{"compound": "ordered Sc0.5Al0.5N", "space_group": "R-3m, no. 166", "method": "DFT (LDA)", "theoretical density [g/cm3]": 4.348, "average distance from each atom to its closest neighbor [angstrom]": 2.096}